Calculated properties

Compound	Space group	Case	Functional	Remark	Result
Ag3In	P63/mmc	-	DFT-LDA	doubtful: it includes the strain energy of another functional's geometry	formation energy from the elements -0.06 eV/atom
Co3PdNi2	P4/mmm	(110) surface, 7.1 Å film	HISS	-	spin polarization around the Fermi energy 19.53 %
Cs3PtO4	I4/mmm	N substituting for O, 1 in 16	HSE	doubtful: the cells may differ in a second way, such as a distortion that only some of them made, so their differences needn't come from the stated change	ΔE_sub 2.62 eV
nickel germanide (Ni2Ge)	P63/mmc, No. 194	aluminum atom occupying a nickel lattice site (Al_{Ni}) (14-fold site), 25% Al substitution	MS0	-	DOS near EF (about ±0.4 eV) 0.329 states/eV per atom
intermetallic TiV4Cr(010)	C2/m, No. 12	d_slab = 4.1 Å	HSE	-	DOS near EF (about ±0.2 eV) 1.001 states/eV per atom
scandium indium sulfide (ScIn2S4)	Imma, No. 74	neutral indium vacancy (V_{In}) (4-fold site), 28-atom supercell, elemental reference states	GGA-PBEsol	-	E_form -0.32 eV
TiAgCuAl	P4mm	(110) surface, 6.0 Å film	GGA-PBEsol	-	DOS near EF (about ±0.2 eV) 0.887 states/eV per atom
GaGe2Bi	-	(110)-cut slab, thickness ≈ 8 Å	r²SCAN	-	computed energy gap 0.00 eV
intermetallic Hf4CuZn3(110)	P4/mmm, No. 123	d_slab = 9.1 Å	PET-OMAD-S (machine-learned potential)	-	surface energy σ 1.87 J/m^2
barium nickel ruthenium germanide (BaNiRuGe2)	I-4m2, No. 119	(100) surface plane, d_slab = 6.1 Å	r²SCAN	-	average nearest-neighbor distance 2.536 Å; slab thickness d between the centres of the outermost atoms 4.755 Å; shortest interatomic distance d_min 2.267 Å
intermetallic Mg4Bi3	I-43d, No. 220	silver atom occupying a magnesium lattice site (Ag_{Mg}), 6.25% Ag substitution	BEEF-vdW	-	DOS near EF (about ±0.4 eV) 0.362 states/eV per atom
intermetallic ZrIr4Sn6(001)	I-42m, No. 121	d_slab = 9.6 Å	GGA-PBEsol	-	surface energy σ 1.11 J/m^2
RaB2SnO6	R-3, No. 148	neutral boron interstitial (B_{i}), 40-atom supercell, elemental reference states	r²SCAN	doubtful: the cell's symmetry or starting geometry may have kept it from a lower structure	E_form 7.18 eV
intermetallic La4PdAg3	P4/mmm, No. 123	lithium atom occupying a silver lattice site (Li_{Ag}) (14-fold site), 1-in-12 replacement	SG4	doubtful: it includes the strain energy of another functional's geometry	ΔE_sub 0.55 eV
intermetallic MgSc5Pt4(110)	P4/mmm, No. 123	d_slab = 9.4 Å	r²SCAN+SOC	doubtful: it includes the strain energy of another functional's geometry	surface energy σ 1.23 J/m^2
ZrZn3	Pm-3m	W substituting for Zr, 1 in 8	TM	-	DOS near EF (about ±0.4 eV) 0.573 states/eV per atom
W4Mn3Cr5Ge2Si2	Fmm2	-	HSE	doubtful: it includes the strain energy of another functional's geometry	formation energy from the elements 0.33 eV/atom
intermetallic CuAl4	I4/mmm, No. 139	silicon atom occupying an aluminum lattice site (Si_{Al}) (next to 12 Al), 1-in-20 replacement	r²SCAN	-	unit cell dimension a 2.796 Å; c-axis length 18.79 Å; mean dopant-site bond length (CN = 12) 2.807 Å; change in average atomic volume -0.614 %
intermetallic ZrCuAl	P-6m2, No. 187	-	GGA-PBEsol	-	DOS near EF (about ±0.4 eV) 0.632 states/eV per atom
K4Cs2I5Br	Amm2, No. 38	-	MS-PBEl	-	average electron effective mass 0.39 m_0
Te2As2S	R-3m, No. 166	-	HSE06+D3	-	atomic volume 25.0 Å³/atom
intermetallic Ni4Cu3(100)	I4/mmm, No. 139	d_slab = 3.7 Å	HSE	-	total magnetic moment per atom 0.54 μ_B/atom
Ruddlesden–Popper NiK2F4(001)	-	d_slab = 13.0 Å	sX-LDA	not the ground state	total magnetic moment per atom 0.29 μ_B/atom
scandium niobium silicide (ScNbSi)	P4/nmm, No. 129	-	DFT-LDA	-	DOS near EF (about ±0.2 eV) 0.992 states/eV per atom
ordered NbWS1.5Se2.5	Pm, No. 6	neutral tungsten vacancy (V_{W}) (next to 2 S and 4 Se), 24-atom simulation cell	optB86b-vdW	-	DOS near EF (about ±0.4 eV) 0.358 states/eV per atom
Cs2KVCl6	Fm-3m	-	r²SCAN	-	spin polarization around the Fermi energy 100 %; max. atomic spin moment ms 1.910 Bohr magnetons
Ga2BP3	P3m1	(11-20) surface, 7.3 Å film	r²SCAN	-	surface energy σ 0.71 J/m^2
GaV2C MAX phase	-	selenium atom occupying a carbon lattice site (Se_{C}), 1-in-8 replacement	r²SCAN	-	DOS near EF (about ±0.4 eV) 0.645 states/eV per atom
Sn3Te2S2	P-1, No. 2	bismuth atom occupying a tellurium lattice site (Bi_{Te}), 1-in-10 replacement	r²SCAN+D3(BJ)	doubtful: it includes the strain energy of another functional's geometry	ΔE_sub 0.71 eV
AlAsO4	Cmmm	(100) surface, 15.0 Å film	r²SCAN	-	work function 7.90 eV
calcium palladium aluminum germanide (Ca3PdAl3Ge2)	P31m, No. 157	gallium atom occupying a germanium lattice site (Ga_{Ge}), 1-in-6 replacement	r²SCAN	-	ΔE_sub 0.70 eV
Ti7Sn4	R-3m	(10-11) surface, 14.3 Å film	r²SCAN+D3(BJ)-ATM	-	work function 3.78 eV